Crystal, Space group, Case, Functional, Result
Na2ScInCl6, R3, on the lattice of Na2ScInBr6, DFT-r2SCAN, nearest-neighbor distance averaged over all atoms 2.674 Å; average first-shell bond length around the Cl site 2.826 Å
MgCd3Te4, Pmm2, +3.6% shear strain between [001] and [010], DFT-HSE06, nearest-neighbor distance averaged over all atoms 2.814 Å; min. Te–1NN distance 2.787 Å; longest Te–neighbour distance in the first coordination sphere 2.856 Å
rock-salt HgO, Fm-3m, -, r2SCAN+D3(BJ), nearest-neighbor distance averaged over all atoms 2.429 Å; a 4.857 Å; d_min(Hg–any atom) 2.429 Å
CdSbP, I2_12_12_1, using the CdAsP cell parameters, DFT-r2SCAN, nearest-neighbor distance averaged over all atoms 2.521 Å; average nearest-neighbor distance at the 2-coordinate Sb site 2.512 Å
ruthenium silicide (Ru2Si3), I4/mmm, using the Ru2Al3 cell parameters, DFT-r2SCAN, nearest-neighbor distance averaged over all atoms 2.516 Å; average nearest-neighbor distance at the 14-coordinate Si site 2.765 Å
tantalum vanadium iridium oxide (TaVIr2O8), Immm, "(001)-plane biaxial strain: +1%, cell clamped out of plane", DFT-r2SCAN, nearest-neighbor distance averaged over all atoms 1.985 Å; min. Ir–1NN distance 2.000 Å; longest Ir–neighbour distance in the first coordination sphere 2.024 Å
CaYAsS, R3m, using the CaYPS cell parameters, DFT-r2SCAN, nearest-neighbor distance averaged over all atoms 2.837 Å; average nearest-neighbor distance at the 6-coordinate As site 2.852 Å
calcium lead tin telluride (CaPb2SnTe4), P4/mmm, using the SrPb2SnTe4 cell parameters, DFT-r2SCAN, nearest-neighbor distance averaged over all atoms 3.267 Å; average nearest-neighbor distance at the 6-coordinate Ca site 3.278 Å
CdAlSbTe, R3m, using the CdAlBiTe cell parameters, DFT-r2SCAN, nearest-neighbor distance averaged over all atoms 2.737 Å; average nearest-neighbor distance at the 4-coordinate Sb site 2.767 Å
aluminum tin oxide (Al2SnO5), Cmcm, using the Al2TiO5 cell parameters, DFT-r2SCAN, nearest-neighbor distance averaged over all atoms 1.839 Å; average nearest-neighbor distance at the 6-coordinate Sn site 2.018 Å
Mn4S3Te, Cm, on the lattice of Cd4S3Te, DFT-r2SCAN, nearest-neighbor distance averaged over all atoms 2.566 Å; average nearest-neighbor distance at the 4-coordinate Mn site 2.623 Å
rutile SnO2, P4_2/mnm, "(100)-plane biaxial strain: -3.6%, cell clamped out of plane", DFT-HSE06, nearest-neighbor distance averaged over all atoms 2.013 Å; min. Sn–1NN distance 2.013 Å; longest Sn–neighbour distance in the first coordination sphere 2.013 Å
In6Sb3Te2Se, C2/m, using the Y6Sb3Te2Se cell parameters, DFT-r2SCAN, nearest-neighbor distance averaged over all atoms 3.005 Å; average nearest-neighbor distance at the 6-coordinate In site 3.062 Å
PbMg2ZnSeTe3, Amm2, using the HgMg2ZnSeTe3 cell parameters, DFT-r2SCAN, nearest-neighbor distance averaged over all atoms 2.661 Å; average nearest-neighbor distance at the 4-coordinate Pb site 2.976 Å
Ca3STe2, P-3m1, on the lattice of Sr3STe2, DFT-r2SCAN, nearest-neighbor distance averaged over all atoms 3.216 Å; average nearest-neighbor distance at the 6-coordinate Ca site 3.247 Å
CdHg4STe4, Imm2, on the lattice of MgHg4STe4, DFT-r2SCAN, nearest-neighbor distance averaged over all atoms 2.752 Å; average nearest-neighbor distance at the 4-coordinate Cd site 2.701 Å
barium lanthanum gold oxide (BaLaAuO4), I4mm, using the BaLaCuO4 cell parameters, DFT-r2SCAN, nearest-neighbor distance averaged over all atoms 2.129 Å; average nearest-neighbor distance at the 6-coordinate Au site 2.087 Å
tin arsenide (SnAs), P6_3/mmc, using the AlAs cell parameters, DFT-PBEsol, nearest-neighbor distance averaged over all atoms 2.624 Å; average nearest-neighbor distance at the 6-coordinate Sn site 2.624 Å
intermetallic Au3Cd2, I4/mmm, using the Au3Ag2 cell parameters, DFT-r2SCAN, nearest-neighbor distance averaged over all atoms 2.880 Å; average nearest-neighbor distance at the 12-coordinate Cd site 2.906 Å
black orthorhombic CsPbI3, -, "(001)-plane biaxial strain: +1%, cell clamped out of plane", DFT-HSE06, nearest-neighbor distance averaged over all atoms 3.352 Å; min. Cs–1NN distance 3.995 Å; longest Cs–neighbour distance in the first coordination sphere 4.578 Å
intermetallic Mg5Ag, R32, using the Mg5In cell parameters, DFT-r2SCAN, nearest-neighbor distance averaged over all atoms 3.146 Å; average nearest-neighbor distance at the 12-coordinate Ag site 3.161 Å
tin lead arsenide (Sn5PbAs6), Cm, using the Sn5GeAs6 cell parameters, r2SCAN+D3(BJ), nearest-neighbor distance averaged over all atoms 2.639 Å; average nearest-neighbor distance at the 4-coordinate Pb site 2.756 Å
RhNi2Ag3, P4/mmm, on the lattice of RhNi2Zn3, DFT-r2SCAN, nearest-neighbor distance averaged over all atoms 2.489 Å; average nearest-neighbor distance at the 14-coordinate Ag site 2.676 Å
chromium carbide (CrC2), P6/mmm, using the CrB2 cell parameters, DFT-r2SCAN, nearest-neighbor distance averaged over all atoms 1.914 Å; average nearest-neighbor distance at the 3-coordinate C site 1.721 Å
HfZrRuZn, I4/mmm, on the lattice of HfNbRuZn, DFT-r2SCAN, nearest-neighbor distance averaged over all atoms 2.771 Å; average nearest-neighbor distance at the 14-coordinate Zr site 2.971 Å
ZnIn4As4S, R3m, using the ZnIn4P4S cell parameters, DFT-r2SCAN, nearest-neighbor distance averaged over all atoms 2.489 Å; average nearest-neighbor distance at the 4-coordinate As site 2.538 Å
intermetallic ZrTa2W3, P4/mmm, using the ZrTa2Nb3 cell parameters, DFT-r2SCAN, nearest-neighbor distance averaged over all atoms 2.862 Å; average first-shell bond length around the W site 3.063 Å
Hf2SnS2Se4, P3m1, "(0001)-plane biaxial strain: +3%, cell clamped out of plane", r2SCAN+D3(BJ), nearest-neighbor distance averaged over all atoms 2.655 Å; min. Sn–1NN distance 2.628 Å; longest Sn–neighbour distance in the first coordination sphere 2.713 Å
P, P2/m, "+1% [010] uniaxial strain, lateral dimensions fixed", r2SCAN+D3(BJ), nearest-neighbor distance averaged over all atoms 2.217 Å; min. P–1NN distance 2.217 Å; longest P–neighbour distance in the first coordination sphere 2.247 Å
lutetium scandium niobium oxide (LuScNb2O8), I-4m2, using the LuScV2O8 cell parameters, DFT-HSE06, nearest-neighbor distance averaged over all atoms 1.850 Å; average nearest-neighbor distance at the 4-coordinate Nb site 1.798 Å
silver cobalt palladium arsenide (AgCoPd2As2), P-4m2, using the RhCoPd2As2 cell parameters, DFT-r2SCAN, nearest-neighbor distance averaged over all atoms 2.444 Å; average nearest-neighbor distance at the 12-coordinate Ag site 2.667 Å
CaWO4, I41/a, +1.5% shear strain between [001] and [110], DFT-r2SCAN, nearest-neighbor distance averaged over all atoms 1.894 Å; min. Ca–1NN distance 2.421 Å; longest Ca–neighbour distance in the first coordination sphere 2.484 Å